Calculated properties

Calculations on a substitutional Ru impurity at the In site in bixbyite In2O3 [Ia-3] (charge +1, spin 1, on the In site with 6 O at a mean 2.18 Å, about Ci symmetry, nucleus: In with 6 O at 2.11 to 2.22 Å, 3.83 Å from the atom with the most spin, mean of 2 alike) with DD-PBE0 on HSE06 geometries (remark: the isotropic part lacks core polarization) yield an isotropic hyperfine coupling constant a_iso for ¹¹⁵In of 14.8 MHz and an axial component of the ¹¹⁵In hyperfine tensor, (A∥ − a_iso)/2 of 1.24 MHz.
Calculations on In on Ga's site next to Mn on Ga's site in wurtzite GaN [P63mc] (charge -1, spin 5/2, about Cs symmetry, nucleus: In with 4 N at 2.08 to 2.11 Å, part of the defect, 3.21 Å from the atom with the most spin) with DD-PBE0 on HSE06 geometries (remark: the isotropic part lacks core polarization) yield an isotropic hyperfine coupling constant a_iso for ¹¹⁵In of 9.37 MHz and an axial component of the ¹¹⁵In hyperfine tensor, (A∥ − a_iso)/2 of 0.65 MHz.
With HSE06, we obtain for N on O's site next to N on O's site in InGaZnO4 [P2/m] (Ga and Zn ordered in rows, charge +1, spin 1/2, on the O site with 2 Ga and 2 Zn at a mean 1.99 Å and the O site with 2 Ga and 2 Zn at a mean 1.99 Å, about C2h symmetry, nucleus: In with 6 O at 2.17 to 2.22 Å, 5.34 Å from the atom with the most spin, mean of 4 alike) (remark: the isotropic part lacks core polarization) an isotropic hyperfine coupling constant a_iso for ¹¹⁵In of 1.33 MHz and an axial component of the ¹¹⁵In hyperfine tensor, (A∥ − a_iso)/2 of 0.19 MHz.
With PBEsol on HSE06 geometries, we obtain for Se on P's site next to a vacancy of In in zinc-blende InP [F-43m] (charge -1, spin 1/2, about Cs symmetry, nucleus: In with 4 P at 2.55 to 2.57 Å, 2.55 Å from the atom with the most spin) (remark: the isotropic part lacks core polarization) an isotropic hyperfine coupling constant a_iso for ¹¹⁵In of -71.6 MHz and an axial component of the ¹¹⁵In hyperfine tensor, (A∥ − a_iso)/2 of -1.27 MHz.